Computed values

At the r2SCAN level, WSi3 (#51) shows a calculated energy band gap of 0.00 eV.
At the r2SCAN+U level, potassium ferrite (KFeO2) (#33) shows a magnetic moment of 0.00 μB/atom.